Relaxed structures from a DFT study of Al on Si's site at the Si core of the 30° Shockley partial in SiC (F-43m)

They can include metastable forms and reference structures, such as a clean host or a free molecule. Learned potentials proposed many of the starting structures, and made any amorphous part.

The defect in the dipole's cell (AlC288Si287, charge -1), relaxed in r2SCAN:
576
Lattice="16.4965 -15.1155 0.7512 15.6266 15.1155 -0.6638 0 0 12.3218" pbc="T T T"
C 9.609 7.231 -0.277
Si 20.342 5.345 -0.166
C 20.322 7.225 -0.172
Si 11.408 7.854 -0.188
Si 22.092 7.86 -0.227
C 11.43 9.736 -0.164
C 16.853 2.196 -0.056
Si 13.273 2.825 -0.093
Si 18.618 2.829 -0.081
C 13.224 4.708 -0.144
C 18.573 4.713 -0.124
Si 15.004 5.337 -0.123
C 14.988 7.222 -0.133
Si 16.767 7.85 -0.128
C 16.774 9.736 -0.103
Si 13.221 10.372 -0.105
Si 18.549 10.362 -0.122
C 18.571 12.247 -0.07
Si 11.667 0.301 0.04
C 13.288 12.262 -0.026
Si 15.072 12.896 -0.012
C 9.974 -0.362 0.115
Si 9.987 -2.252 0.229
Si 20.627 -2.189 0.176
C 22.519 -5.331 0.312
C 24.325 -2.757 0.32
Si 8.252 -4.815 0.367
Si 24.32 -4.673 0.376
C 8.273 -2.994 0.361
C 6.463 -5.391 0.454
Si 4.706 -2.234 0.549
Si 26.173 -2.179 0.648
C 4.737 -0.337 0.659
Si 3.048 0.318 0.746
C 31.689 -0.321 0.85
Si 29.931 0.315 0.9
C 3.238 2.211 0.915
C 26.312 -0.282 0.965
Si 5.058 2.822 0.974
Si 26.526 2.898 1.142
C 5.099 4.715 1.057
C 26.544 4.772 1.174
Si 6.905 5.323 1.187
Si 8.711 7.878 1.236
C 7.369 -0.502 1.26
C 8.785 2.146 1.317
C 24.753 2.35 1.259
C 10.526 4.701 1.326
Si 22.994 5.388 1.289
C 22.982 7.257 1.297
Si 10.566 2.811 1.383
Si 21.273 2.844 1.401
C 15.904 4.709 1.426
C 21.235 4.729 1.366
Si 12.316 5.333 1.38
Si 17.678 5.339 1.416
C 12.308 7.219 1.365
C 17.659 7.222 1.407
Si 19.433 7.849 1.38
Si 14.094 7.85 1.405
C 14.111 9.738 1.434
C 19.432 9.73 1.4
Si 15.894 10.369 1.449
C 23.089 -0.307 1.49
Si 19.601 0.319 1.549
C 14.181 2.193 1.471
C 19.515 2.205 1.465
Si 15.952 2.824 1.472
C 15.943 12.258 1.514
Si 17.723 12.894 1.5
C 12.524 -0.325 1.618
C 17.843 -0.318 1.582
Si 9.001 0.27 1.571
Si 14.279 0.309 1.581
Si 24.734 0.527 1.592
C 14.405 -12.901 1.697
Si 16.185 -12.273 1.674
C 16.232 -10.381 1.732
Si 18.017 -9.754 1.743
Si 16.218 -4.719 1.737
C 16.169 -2.834 1.687
Si 12.608 -2.21 1.705
Si 17.94 -2.203 1.682
Si 12.69 -9.736 1.782
C 12.69 -7.854 1.799
C 18.031 -7.863 1.764
Si 14.464 -7.231 1.766
Si 19.82 -7.236 1.798
C 14.444 -5.346 1.753
C 19.81 -5.346 1.778
Si 10.886 -4.734 1.817
Si 21.6 -4.709 1.823
C 10.853 -2.852 1.781
C 21.556 -2.821 1.759
Si 7.359 -2.303 1.841
Si 23.341 -2.159 1.773
C 23.416 -7.884 1.916
Si 9.135 -7.247 1.898
C 9.123 -5.378 1.91
C 25.222 -5.328 1.958
Si 5.576 -4.764 2.009
C 5.591 -2.892 2.038
Si 27.031 -4.724 2.109
Si 5.798 0.275 2.115
C 27.07 -2.832 2.201
Si 28.888 -2.218 2.266
C 2.193 -0.326 2.28
Si 0.444 0.314 2.33
C 29.035 -0.321 2.422
Si 27.298 0.322 2.51
C 5.989 2.154 2.505
C 27.38 2.228 2.651
Si 25.66 5.386 2.735
Si 7.816 2.747 2.779
Si 23.892 2.946 2.827
C 7.814 4.665 2.765
C 23.876 4.801 2.817
Si 9.608 5.323 2.839
C 9.61 7.228 2.805
C 22.163 2.225 2.942
C 13.221 4.702 2.937
Si 20.343 5.348 2.914
C 14.99 7.22 2.948
C 20.324 7.23 2.909
Si 11.407 7.854 2.89
Si 22.094 7.867 2.853
C 11.425 9.747 2.911
Si 22.227 0.33 3.04
C 11.483 2.183 2.966
C 16.856 2.197 3.024
Si 13.267 2.818 2.99
Si 18.62 2.831 2.999
C 18.574 4.715 2.956
Si 15.003 5.334 2.959
Si 16.77 7.851 2.953
C 16.781 9.738 2.978
Si 13.219 10.371 2.975
Si 18.56 10.366 2.958
C 13.266 12.262 3.05
C 18.606 12.258 3.009
C 15.19 -0.321 3.126
C 20.485 -0.309 3.117
Si 11.584 0.302 3.133
Si 16.944 0.311 3.108
Si 15.061 12.895 3.067
C 17.062 -12.904 3.204
Si 18.856 -12.275 3.214
C 13.508 -2.84 3.244
C 18.852 -2.832 3.246
Si 15.269 -2.206 3.214
C 9.79 -0.343 3.216
Si 13.53 -12.267 3.256
C 13.567 -10.375 3.306
C 18.906 -10.383 3.284
Si 20.702 -9.761 3.338
Si 15.346 -9.75 3.282
C 15.354 -7.86 3.302
Si 17.135 -7.234 3.301
C 11.784 -5.357 3.342
C 17.118 -5.346 3.286
Si 13.55 -4.723 3.293
Si 18.901 -4.719 3.301
Si 9.943 -2.219 3.314
Si 20.631 -2.195 3.26
C 10.03 -7.864 3.412
C 20.721 -7.864 3.353
Si 11.801 -7.235 3.351
Si 22.518 -7.236 3.428
C 22.522 -5.328 3.393
C 24.33 -2.749 3.404
C 6.455 -5.373 3.535
Si 8.217 -4.735 3.454
Si 24.321 -4.674 3.461
C 8.179 -2.817 3.453
Si 4.77 -2.243 3.625
Si 26.184 -2.187 3.731
C 4.949 -0.349 3.716
Si 3.147 0.303 3.809
C 31.658 -0.323 3.934
Si 29.906 0.315 3.993
Si 24.775 0.526 3.959
C 3.262 2.198 3.989
Si 5.073 2.811 4.048
C 26.42 -0.316 4.054
C 5.104 4.709 4.13
Si 26.538 2.899 4.226
C 24.781 2.342 4.345
C 26.549 4.771 4.253
Si 6.907 5.321 4.264
Si 8.71 7.876 4.318
C 8.751 2.126 4.416
C 10.518 4.691 4.409
C 21.233 4.729 4.446
Si 22.992 5.389 4.375
C 12.306 7.214 4.441
C 22.981 7.257 4.377
C 14.183 2.193 4.55
C 19.511 2.205 4.545
Si 10.552 2.796 4.47
Si 21.269 2.845 4.485
C 15.904 4.709 4.507
Si 12.312 5.327 4.46
Si 17.678 5.338 4.496
C 17.658 7.221 4.489
Si 14.093 7.848 4.484
Si 19.432 7.848 4.461
C 14.111 9.737 4.51
C 19.429 9.728 4.485
Si 15.895 10.368 4.527
C 23.195 -0.274 4.596
Si 14.283 0.308 4.643
Si 19.59 0.319 4.639
Si 15.953 2.824 4.552
C 15.944 12.258 4.584
Si 17.725 12.894 4.569
C 12.531 -0.328 4.666
C 17.835 -0.318 4.666
C 14.396 -12.902 4.778
Si 16.18 -12.272 4.755
C 16.229 -10.38 4.813
Si 18.015 -9.752 4.824
C 18.031 -7.861 4.845
Si 14.464 -7.231 4.848
C 14.443 -5.347 4.835
Si 16.217 -4.72 4.819
C 10.854 -2.857 4.836
C 16.167 -2.834 4.768
C 21.57 -2.809 4.838
Si 12.608 -2.213 4.773
Si 17.936 -2.204 4.762
Si 8.928 0.262 4.823
Si 12.692 -9.736 4.864
C 12.69 -7.854 4.881
Si 19.82 -7.234 4.88
C 19.812 -5.342 4.859
Si 10.887 -4.738 4.883
Si 21.605 -4.703 4.906
Si 23.367 -2.144 4.872
C 23.416 -7.886 4.995
Si 9.134 -7.249 4.959
C 9.124 -5.382 4.956
C 25.219 -5.331 5.039
Si 5.573 -4.769 5.102
Si 7.336 -2.296 5.104
Si 27.028 -4.727 5.195
C 5.578 -2.901 5.152
C 27.061 -2.835 5.271
C 2.204 -0.324 5.323
Si 28.878 -2.214 5.355
Si 0.45 0.314 5.387
Si 5.721 0.291 5.368
C 29.006 -0.317 5.524
Si 27.247 0.331 5.618
C 5.956 2.178 5.604
C 7.34 -0.49 5.683
C 27.378 2.23 5.736
C 7.807 4.672 5.846
Si 25.655 5.387 5.814
Si 7.797 2.761 5.87
Si 23.898 2.903 5.898
C 23.879 4.778 5.892
Si 9.605 5.324 5.92
C 9.609 7.227 5.885
Si 22.091 7.86 5.934
C 11.5 2.185 6.044
C 22.16 2.225 6.017
C 13.224 4.708 6.018
C 18.572 4.713 6.037
Si 15.004 5.337 6.039
Si 20.341 5.345 5.995
C 14.988 7.222 6.029
C 20.322 7.225 5.99
Si 16.767 7.85 6.033
Si 11.408 7.85 5.966
C 11.43 9.731 5.982
Si 18.548 10.361 6.04
Si 22.26 0.339 6.107
C 16.853 2.196 6.105
Si 13.273 2.825 6.069
Si 18.618 2.829 6.081
C 16.774 9.735 6.059
Si 13.22 10.37 6.052
C 18.572 12.247 6.092
C 13.284 12.26 6.12
Si 15.07 12.895 6.143
C 15.173 -0.32 6.209
C 20.499 -0.305 6.18
Si 11.667 0.301 6.201
Si 16.936 0.31 6.19
C 17.064 -12.905 6.277
Si 13.527 -12.27 6.341
Si 18.86 -12.276 6.288
C 13.498 -2.836 6.326
C 18.848 -2.831 6.321
Si 15.263 -2.205 6.295
Si 20.625 -2.191 6.334
C 9.974 -0.362 6.276
C 13.567 -10.377 6.388
C 18.906 -10.385 6.358
Si 15.345 -9.751 6.364
Si 20.703 -9.767 6.414
C 15.354 -7.862 6.383
C 20.72 -7.869 6.432
Si 11.796 -7.232 6.432
Si 17.134 -7.235 6.382
C 11.775 -5.35 6.423
C 17.118 -5.348 6.366
Si 13.545 -4.721 6.374
Si 18.9 -4.719 6.381
Si 9.987 -2.252 6.39
C 10.021 -7.851 6.492
Si 22.516 -7.239 6.508
C 22.517 -5.334 6.474
Si 8.252 -4.815 6.528
Si 24.317 -4.678 6.545
C 8.273 -2.994 6.522
C 24.317 -2.761 6.487
C 6.463 -5.391 6.615
Si 4.706 -2.234 6.71
Si 26.164 -2.187 6.821
C 4.737 -0.337 6.82
Si 3.048 0.318 6.907
C 31.685 -0.322 7.008
C 26.306 -0.288 7.129
Si 29.925 0.312 7.067
C 3.237 2.21 7.076
Si 5.058 2.821 7.135
C 5.098 4.713 7.218
Si 26.524 2.893 7.302
C 26.543 4.769 7.331
Si 6.904 5.322 7.348
C 7.369 -0.502 7.421
C 24.752 2.345 7.422
Si 22.994 5.388 7.449
Si 8.709 7.879 7.398
C 8.785 2.146 7.478
Si 10.566 2.812 7.544
C 10.525 4.702 7.488
C 21.235 4.728 7.526
Si 12.314 5.336 7.541
C 12.305 7.223 7.525
C 22.982 7.257 7.457
Si 19.432 7.849 7.541
C 14.18 2.194 7.633
C 19.515 2.204 7.625
Si 15.952 2.825 7.634
Si 21.273 2.843 7.563
C 15.904 4.709 7.587
Si 17.678 5.339 7.577
C 17.658 7.222 7.569
Si 14.092 7.853 7.566
C 14.108 9.741 7.593
C 19.432 9.73 7.561
Si 15.891 10.37 7.61
C 17.843 -0.318 7.742
C 23.084 -0.316 7.652
Si 9 0.27 7.732
Si 14.279 0.309 7.742
Si 19.601 0.318 7.711
C 15.937 12.259 7.672
Si 17.72 12.894 7.66
Si 16.184 -12.275 7.835
C 16.169 -2.834 7.847
Si 17.939 -2.204 7.841
C 12.524 -0.325 7.779
Si 24.728 0.519 7.764
C 14.404 -12.903 7.856
C 16.23 -10.382 7.893
Si 18.016 -9.756 7.904
Si 12.689 -9.738 7.943
C 18.028 -7.866 7.925
Si 14.463 -7.232 7.927
C 19.803 -5.35 7.938
C 14.443 -5.347 7.913
Si 16.217 -4.72 7.898
C 10.854 -2.852 7.942
C 21.532 -2.826 7.907
Si 12.608 -2.21 7.866
Si 23.317 -2.177 7.946
C 12.689 -7.855 7.959
Si 19.817 -7.24 7.959
Si 10.886 -4.735 7.977
Si 21.591 -4.713 7.985
Si 7.359 -2.303 8.002
C 23.414 -7.887 8.077
Si 9.135 -7.248 8.059
C 9.123 -5.378 8.071
C 25.22 -5.333 8.118
Si 5.576 -4.764 8.171
C 5.591 -2.892 8.199
Si 27.035 -4.719 8.259
C 27.103 -2.868 8.282
Si 5.798 0.275 8.276
Si 28.868 -2.229 8.418
C 2.191 -0.326 8.44
Si 0.441 0.313 8.491
C 29.03 -0.324 8.582
Si 27.294 0.327 8.693
C 5.989 2.154 8.666
C 27.385 2.24 8.805
Si 7.816 2.747 8.94
C 7.813 4.665 8.926
Si 25.66 5.385 8.895
Si 23.891 2.947 8.988
C 23.875 4.803 8.976
Si 9.607 5.326 9
C 9.609 7.23 8.966
Si 22.094 7.867 9.014
C 11.483 2.184 9.127
C 22.162 2.225 9.102
C 13.22 4.705 9.099
C 18.574 4.715 9.116
Si 15.003 5.336 9.12
Si 20.344 5.348 9.074
C 14.988 7.223 9.109
C 20.324 7.23 9.069
Si 11.404 7.862 9.052
Si 16.769 7.852 9.114
C 16.779 9.74 9.138
C 11.422 9.752 9.073
Si 13.213 10.376 9.136
Si 18.558 10.367 9.119
Si 22.229 0.328 9.203
C 16.856 2.197 9.184
Si 13.266 2.82 9.151
Si 18.62 2.83 9.16
C 13.261 12.265 9.21
C 18.603 12.258 9.17
Si 15.051 12.896 9.227
C 15.19 -0.321 9.287
C 20.484 -0.31 9.278
Si 11.584 0.303 9.294
Si 16.945 0.311 9.269
C 17.06 -12.905 9.364
Si 13.529 -12.264 9.416
Si 18.854 -12.276 9.375
C 18.904 -10.386 9.445
Si 15.346 -9.749 9.443
C 17.116 -5.347 9.447
C 13.509 -2.84 9.405
C 18.846 -2.833 9.406
Si 15.27 -2.206 9.375
Si 20.624 -2.197 9.419
C 9.79 -0.343 9.377
C 13.569 -10.372 9.467
Si 20.699 -9.764 9.499
C 15.353 -7.86 9.463
C 20.716 -7.871 9.514
Si 11.801 -7.235 9.512
Si 17.134 -7.235 9.462
C 11.784 -5.357 9.502
Si 13.551 -4.723 9.454
Si 18.898 -4.72 9.462
C 24.231 -2.778 9.528
Si 9.943 -2.219 9.475
C 10.031 -7.864 9.572
Si 22.511 -7.24 9.588
C 22.508 -5.344 9.552
Si 8.217 -4.735 9.615
Si 24.301 -4.664 9.61
C 8.179 -2.817 9.614
C 6.455 -5.373 9.696
Si 4.768 -2.243 9.786
Al 26.16 -2.185 9.891
C 4.948 -0.349 9.876
Si 3.146 0.303 9.969
C 31.657 -0.322 10.095
Si 24.785 0.534 10.13
C 3.261 2.198 10.149
C 26.434 -0.232 10.239
Si 29.903 0.312 10.154
Si 5.073 2.811 10.209
C 5.104 4.709 10.291
Si 26.538 2.899 10.387
C 26.55 4.774 10.415
Si 6.907 5.322 10.425
C 24.773 2.356 10.506
Si 22.993 5.39 10.535
C 22.982 7.258 10.537
Si 8.71 7.886 10.475
C 8.751 2.127 10.577
Si 10.552 2.798 10.631
Si 21.27 2.845 10.645
C 10.518 4.693 10.57
C 21.234 4.73 10.607
Si 12.311 5.331 10.621
C 12.304 7.22 10.604
C 17.658 7.221 10.649
Si 19.432 7.848 10.622
Si 14.091 7.852 10.646
C 19.429 9.728 10.645
C 14.183 2.194 10.71
C 19.512 2.205 10.706
Si 15.954 2.825 10.712
C 15.905 4.709 10.667
Si 17.678 5.338 10.657
C 14.109 9.74 10.672
Si 15.892 10.37 10.688
C 15.939 12.259 10.746
Si 17.722 12.895 10.73
C 12.532 -0.328 10.827
C 17.835 -0.318 10.827
C 23.194 -0.27 10.757
Si 14.284 0.308 10.804
Si 19.591 0.318 10.8
C 14.394 -12.901 10.938
Si 16.177 -12.272 10.916
C 16.168 -2.834 10.931
Si 12.608 -2.212 10.933
Si 17.937 -2.204 10.925
C 16.229 -10.38 10.974
Si 18.014 -9.752 10.984
Si 12.693 -9.734 11.024
C 12.691 -7.852 11.042
C 18.029 -7.861 11.006
Si 14.464 -7.23 11.009
Si 19.819 -7.235 11.04
C 14.444 -5.346 10.996
C 19.809 -5.343 11.02
Si 10.887 -4.737 11.044
Si 16.218 -4.719 10.98
C 10.855 -2.857 10.997
C 21.553 -2.809 11.005
Si 23.353 -2.148 11.006
Si 8.928 0.263 10.984
Si 9.135 -7.25 11.12
C 9.125 -5.382 11.116
Si 21.601 -4.704 11.063
C 23.417 -7.885 11.155
C 25.22 -5.321 11.195
Si 5.572 -4.769 11.263
C 5.578 -2.901 11.312
Si 7.336 -2.296 11.264
Si 27.033 -4.704 11.363
C 27.111 -2.85 11.509
Si 28.873 -2.217 11.528
C 2.204 -0.324 11.485
Si 0.449 0.314 11.547
Si 5.72 0.291 11.529
C 29.013 -0.313 11.691
C 7.34 -0.489 11.843
Si 27.255 0.354 11.773
C 5.956 2.178 11.764
C 27.384 2.249 11.907
Si 7.797 2.762 12.031
C 7.808 4.673 12.007
Si 25.656 5.388 11.975
Si 23.896 2.909 12.056
C 23.879 4.783 12.055
Si 9.605 5.327 12.081
C 11.5 2.185 12.205
C 22.159 2.227 12.179
C 20.501 -0.303 12.343
Si 22.261 0.34 12.262
C 17.064 -12.904 12.438
Si 18.859 -12.276 12.449
C 15.173 -0.32 12.37
Si 16.936 0.31 12.351
Si 13.529 -12.263 12.503
C 13.57 -10.371 12.549
C 18.907 -10.384 12.519
Si 15.347 -9.748 12.524
C 15.355 -7.859 12.544
Si 17.135 -7.234 12.543
C 17.119 -5.346 12.528
Si 13.546 -4.72 12.535
Si 18.901 -4.717 12.542
C 13.499 -2.835 12.487
C 18.85 -2.83 12.488
Si 15.263 -2.205 12.457
Si 20.704 -9.765 12.575
C 20.721 -7.868 12.593
Si 11.797 -7.231 12.593
C 11.775 -5.35 12.584
C 10.022 -7.851 12.653
Si 22.517 -7.237 12.667
